{"formula": "2H-MoSe2 (space group P63/mmc) with I replacing 2.08% of the Se atoms (6.7×10²⁰ cm⁻³)", "case": "bulk layered compound, periodic impurities in the neutral charge state, lattice vectors from r2SCAN+rVV10 before doping, SOC off", "xc": "r²SCAN on r²SCAN+rVV10 geometries", "remark": "not checked against measurements; the sampled k-points may miss some valleys", "E_F − E_C (undoped host with the same number of electrons in jellium) [eV]": 0.133}
{"formula": "Al-doped Zn2SnO4 (P4122), 6.25% Al_Zn, 1.5×10²¹ cm⁻³", "case": "uncharged dopants in a regular array, each next to 6 oxygen atoms, r2SCAN lattice as before doping, point symmetry 2 at the dopant, SOC ignored", "xc": "HSE06 on r²SCAN geometries", "remark": "not checked against measurements", "E_F − E_C [eV]": 1.411}
{"formula": "BAs (F-43m) with Se on 1.56% of the As sites (5.7×10²⁰ cm⁻³)", "case": "periodic array of neutral dopants, at the undoped r2SCAN lattice, no spin-orbit coupling", "xc": "LAK on r²SCAN geometries", "remark": "not checked against measurements", "E_F − E_C (rigid-band approximation, undoped host at the same electron concentration) [eV]": 0.193, "N(E_F) of the undoped host with rigid bands filled to the same electron concentration [per eV per cm³]": 4.7e+21}
{"formula": "bulk BAs (F-43m) in which Sn substitutes for 3.12% of the B (N_Sn = 1.1×10²¹ cm⁻³)", "case": "neutral dopants in a periodic supercell, undoped r2SCAN lattice parameters, without SOC", "xc": "LAK on r²SCAN geometries", "remark": "not checked against measurements", "E_F − E_C (rigid-band approximation, undoped host at the same electron concentration) [eV]": 0.292, "N(E_F) of the undoped host with rigid bands filled to the same electron concentration [per eV per cm³]": 6.6e+21}
{"formula": "BP (F-43m) with C on 1.56% of the B sites (6.7×10²⁰ cm⁻³)", "case": "periodic array of neutral dopants, at the undoped r2SCAN lattice, no spin-orbit coupling", "xc": "r²SCAN", "remark": "not checked against measurements; the Fermi level is uncertain", "E_F − E_C [eV]": 0.151}
{"formula": "Al-doped wurtzite CdS (P6₃mc) with Al on 2.78% of the Cd sites (5.5×10²⁰ cm⁻³)", "case": "periodic doping, neutral charge state, lattice vectors held at pristine r2SCAN+rVV10 values, SOC off", "xc": "TASK on r²SCAN geometries", "remark": "not checked against measurements", "E_F − E_C [eV]": 0.813}
{"formula": "InN (P63mc) with C on 6.25% of the In sites (2.0×10²¹ cm⁻³)", "case": "periodic array of neutral dopants, at the undoped r2SCAN lattice, site symmetry m, no spin-orbit coupling", "xc": "TASK on r²SCAN geometries", "remark": "not checked against measurements; the host is distorted throughout the cell; the Fermi level is uncertain", "E_F − E_C [eV]": 1.751}
{"formula": "cubic ZnS (F-43m) with Cl on 1.56% of the S sites (4.0×10²⁰ cm⁻³)", "case": "periodic array of neutral dopants, at the undoped r2SCAN lattice, no spin-orbit coupling", "xc": "TASK on r²SCAN geometries", "remark": "not checked against measurements", "E_F − E_C (undoped host with the same number of electrons in jellium) [eV]": 0.641}
{"formula": "bulk BP (F-43m) in which Si substitutes for 6.25% of the B (N_Si = 2.7×10²¹ cm⁻³)", "case": "neutral dopants in a periodic supercell, undoped r2SCAN lattice parameters, without SOC", "xc": "LAK on r²SCAN geometries", "remark": "not checked against measurements", "E_F − E_C (undoped host with the same number of electrons in jellium) [eV]": 0.462}